formula & case & method & remark & result \\
\hline
homogeneous gas reaction in which RuH₃Cl and SiH₄ swap ligands to yield RuH₄ and SiH₃Cl & - & ωB97X-D3(BJ) & a species has a lower, rearranged form; a species is a high-lying singlet, not what would really form & length of the reacting Ru–Cl bond in the first reactant 2.20 angstrom; Mayer bond order of the reacting Ru-Cl bond in the first reactant 1.07; q_Hirshfeld(Ru) in the first reactant 0.36 e \\
transition state for the gas-phase protolysis reaction RuCl₂(CO)₃ + HCOOH → Ru(HCOO)Cl(CO)₃ + HCl & singlet path & ωB97X-D3(BJ) & - & breaking Ru–Cl bond length 2.50 angstrom; MBO of the breaking Ru–Cl bond 0.53; breaking H–O bond length 1.44 angstrom; MBO of the breaking H–O bond 0.19; length of the developing ruthenium–oxygen bond 2.09 angstrom; MBO of the forming Ru–O bond 0.45 \\